Computed values

1. TiN(111) slab capped by a complete layer of NH in place of the next N plane, Mg atom (in C5H5Mg; bonded to 5 C, and to 3 N of the surface) of the adsorbed product of the step N-H* + MgCp2 → N-Mg(C5H5)* + CpH, surface coverage 1.08 nm⁻²: r²SCAN ΔSCF on r²SCAN+rVV10 geometries (remark: its lab check passed, but had no case like this; an idealized termination; its calibration, in a metal, may not carry over; the product may have lower forms) Mg 2p3/2 core-level binding energy relative to E_F (calibrated against one experimental peak) 50.50 eV